Calculated properties

With r2SCAN+SOC, we obtain for MgPt2Al in I4/mmm a heat of formation of -0.96 eV atom⁻¹.

Calculations on MgPtCuIn in F-43m with optPBE-vdW yield a heat of formation of -0.41 eV atom⁻¹.

Calculations on niobium monophosphide in Cmcm with PET-OMat-S (machine-learned potential) yield a heat of formation of -0.75 eV atom⁻¹.

With PET-OMAD-S (machine-learned potential), we obtain for scandium sesquitelluride in R-3c a heat of formation of -1.19 eV atom⁻¹.

Calculations on RbCaAuS2 in Cmme with vdW-DF-C09 (remark: doubtful: it relaxed to a cell whose proportions differ from the given one's by over 8%) yield a heat of formation of -1.38 eV atom⁻¹.

With DFT-PBEsol, we obtain for BaLu2Ag3 in P4/mmm a heat of formation of -0.27 eV atom⁻¹.

With hybrid DFT (HSE06), we obtain for CaSrF2 in R-3m a heat of formation of -2.85 eV atom⁻¹.

With DFT-PBEsol, we obtain for Nb4TiCN4 in P-6m2 a heat of formation of -1.18 eV atom⁻¹.

Calculations on Ca2Zn2SiGe in P-6m2 with hybrid DFT (HSE06) yield a heat of formation of -0.51 eV atom⁻¹.

With PET-OMat-S (machine-learned potential), we obtain for IrCo4 in I4/m a heat of formation of 0.04 eV atom⁻¹.

Calculations on CdHg4Se4Te in I-4m2 with r2SCAN+SOC (remark: doubtful: it includes the strain energy of another functional's geometry) yield a heat of formation of -0.36 eV atom⁻¹.

Calculations on Ti3VCN3 in Pmm2 with SevenNet-l3i5 (machine-learned potential) yield a heat of formation of -1.38 eV atom⁻¹.

Calculations on MgHgZn3S3Te2 in Cm with r2SCAN+rVV10 yield a heat of formation of -0.77 eV atom⁻¹.

With hybrid DFT (HSE06), we obtain for Ag2HgGeSe4 in I-42m a heat of formation of -0.30 eV atom⁻¹.

With DFT (r2SCAN), we obtain for rock-salt tantalum(II) oxide a heat of formation of -0.96 eV atom⁻¹.

Calculations on Zr2TiAu in P4/mmm with DFT-PBEsol yield a heat of formation of -0.30 eV atom⁻¹.